Ir(C2H4) on Al/Ir-terminated IrAl(110) by rev-vdW-DF2 -> d(Ir_ads–Al_surf), shortest 2.48 angstrom, shortest bond from adsorbate Ir to surface Ir 2.50 angstrom, longest Ir–C bond in the adsorbed species 2.12 angstrom, d(C–H) in the adsorbate 1.09 angstrom, C–C bond length in the adsorbate 1.43 angstrom